With HISS+SOC, we obtain for the (010) surface plane of TaNb2Mo3 (Cmmm, No. 65) (4.6 Å slab) (remark: doubtful: it includes the strain energy of another functional's geometry) a specific surface energy of 2.96 J m-2. With r2SCAN+SOC, we obtain for the (010) surface plane of In5N2AsSb2 (Cm, No. 8) (8.0 Å slab) (remark: doubtful: it includes the strain energy of another functional's geometry) a specific surface energy of 0.42 J m-2.